gas-phase dissociation TeMe(vinyl)⁺ → Te(vinyl)⁺ + CH3 / ωB97M-V//ωB97X-D3(BJ) (remark: not checked against measurements) / dissociation energy at 0 K 2.78 eV
gaseous CH3C(CH3)C(CH3)CH3 / PBE0-D3(BJ) / C-H distance 1.09 Å / shortest C-C distance 1.340 Å / longest C-C distance 1.50 Å